* MnCoF6 (C2/c): r2SCAN+U ΔE_f -2.43 eV atom⁻¹